We ran r2SCAN+rVV10//rev-vdW-DF2 on SiH2I2* scission to SiHI2* + H* over Ni-terminated δ-phase Ni2Si (100) (lattice axes b < a < c) carrying 5.7 preadsorbed CO per nm² (1.05 nm² cell) (remark: the same calculation in rev-vdW-DF2 missed its lab check on clean surfaces' barriers; the layer rearranges into a higher form than its reference, and a lower one may exist; no saddle was found on the path) and found that its proposed-path E_max relative to infinitely separated product adsorbates is 0.38 eV, its peak energy of the proposed reaction pathway with respect to the gaseous reactant is -1.92 eV and its adsorbate-induced change in the proposed pathway's maximum energy with respect to the clean surface (gas reference) is 0.84 eV.
When H_i in a-In-Hf-Zn-O (In:Hf:Zn = 3:1:2) (charge -1, as a hydroxyl whose O is bonded to Zn at 2.12 Å, In at 2.19 Å, Zn at 2.25 Å, with the next O 2.32 Å from H) is calculated with r²SCAN (remark: a learned potential made the glass; this method's wavenumbers just missed their lab check), the O-H stretching mode frequency (harmonic) is 3444 1/cm, the interatomic distance of the O–H bond is 0.977 Å and the Bader charge on H is 0.52 e.
We ran harmonic transition-state theory on rev-vdW-DF2 on the reaction Ru(CH2CHCH2)2(cod)* → Ru(CH2CHCH2)(CH2CCH2)(cod)* + H* on Ru(0001) precovered with 10.1 H per nm² (1.59 nm² cell, cod: 1,5-cyclooctadiene) (remark: this method missed its lab check on clean surfaces' barriers; the search may have missed a lower arrangement of the layer; any barrier to entering the layer is left out; may be too fast, as any rise to the separated fragments isn't counted) and found that its log₁₀ of the reaction probability per gas-surface collision at 300 °C, without blocking by the layer is -0.1.
We ran r2SCAN+rVV10//rev-vdW-DF2 on the H-abstraction step Mo((CH3)3CN)2(N(CH3)2)2* → Mo((CH3)3CN)2(CH3NCH2)(N(CH3)2)* + H* on Mo(110) with a CN precoverage of 4.6 per nm² (1.75 nm² cell) (remark: this method puts whole depositions too far uphill; the surface itself rearranges; the layer rearranges into a higher form than its reference, and a lower one may exist) and found that its ΔE of reaction with adsorbates at infinite separation is -0.60 eV.